amorphous InGaZnO4 cooled from the melt at 270 K/ps, Zn atom (bonded to 5 O; 3.73 Å from the defect) at an O vacancy (charge 0; the missing O was bonded to 1 In and 2 Ga; nearest metals Ga at 1.7 Å, In at 2.0 Å, Ga at 2.1 Å, Ga at 3.0 Å and Zn at 3.3 Å) / r2SCAN meta-GGA (remark: not checked against measurements; a learned potential made the glass; with the core hole its sign may differ) / initial-state contribution to the Zn 1s binding energy shift from the average over Zn atoms in the defect-free film -0.27 eV / Zn 1s BE shift (initial state only, same atom, defective minus pristine) -0.22 eV